{"compound": "BaNb0.75Sn0.25O3", "space_group": "Pm-3m", "system": "disordered solid solution", "method": "r2SCAN", "cell volume per atom [Å³/atom]": 13.9}
{"compound": "L12 Fe3Al(100) surface", "system": "top layer FeAl, then 2 Fe", "method": "r2SCAN", "WF [eV]": 4.59}
{"compound": "La2MnIr3(0001) surface", "space_group": "R-3m", "system": "top layer Mn, then La", "method": "r2SCAN", "WF [eV]": 3.16}
{"compound": "Sr5Ge2N6", "space_group": "C2/c", "system": "strontium-site vacancy (VSr), Wyckoff site 8f, x = 0.16, y = 0.41, z = 0.72, chemical potentials fixed by the decomposition phases", "method": "r2SCAN with HSE06 band edges", "remark": "further charges may be stable", "energy of defect formation with the Fermi level at the gap centre [eV]": 3.32}